DFT results

compound	symmetry	functional	density [g/cc]	nearest-neighbor distance averaged over all atoms [Å]	cell parameter a [Å]	length of lattice vector b [Å]	c [Å]	β angle of the conventional unit cell [degrees]
monoclinic Al3Ga2InP2N4	Cm	DFT (PBEsol)	4.369	2.021	17.80	3.444	5.918	108.2